LAK on r2SCAN geometries predicts that an O atom (bonded to 2 In and 1 Ga at 1.84 to 2.13 Å) (the higher in coupling of 2 such) in indium gallium oxide (amorphous, 1 In per 2 Ga) (defect-free, quenched sample 8) (remark: such values missed their lab check; a learned potential made the glass) has a ¹⁷O QCC (C_Q) of 5.63 MHz.